First-principles data

At the PBEsol level, orthorhombic La$_2$Rh$_2$Au (space group #65) shows a ΔH$_f$ of -0.7 eV atom⁻¹.